Simulation summary

Formula; Case; Functional; Remark; net growth per cycle (GPC) of Al at 200 °C [atoms/nm²]; net growth per cycle (GPC) of Ni at 200 °C [atoms/nm²]
thermal ALD of Ni2Al3 on Al-terminated Ni2Al3(10-11) from NiCp(NO), then AlH3(N(CH3)3); doses: 10 Pa for 2 s then 100 Pa for 10 s, with 5 s purges; a mean-field microkinetic model on optB88-vdW//rev-vdW-DF2 (worse than guessing on published processes); "this model missed its lab check; growth from the precursor alone may be false; the model has no sink for the precursor's carbon, so any that stays limits growth; saturation is unsure, as dense layers rebuild the surface; no growth of Ni2Al3, with solid AlN favoured; that may be false, as this functional puts deposition too far uphill; the co-reactant alone keeps depositing its own metal"; 0.00; 0.00